According to r²SCAN, La3NpO7 [P-1] has a volume per atom of 16 Å3/atom.
According to r2SCAN+rVV10, PbEuTe2 [P4/mmm] has a volume per atom of 35 Å3/atom.
According to r²SCAN, TiW5 [Cmmm] has a volume per atom of 16 Å3/atom.
According to r2SCAN+rVV10, SnTaS3 [Pnma] has a volume per atom of 22 Å3/atom.
At the r²SCAN level, BaPt2Sb2 [C2/m] shows a volume per atom of 24 Å3/atom.
According to r2SCAN+U, RbCdMoF6 [Imma] has a volume per atom of 19 Å3/atom.
At the r²SCAN level, La2Pd2Pt6P [Amm2] shows a volume per atom of 19 Å3/atom.
At the r²SCAN level, MnIrZn2 [Fm-3m] shows a volume per atom of 14 Å3/atom.